r2SCAN+rVV10 and r2SCAN gives Tl2GeS3 in P-1 an average LO phonon energy of 18 meV.
DFT (r2SCAN) predicts that HoCuS2 in Pnma has an average LO phonon energy of 33 meV.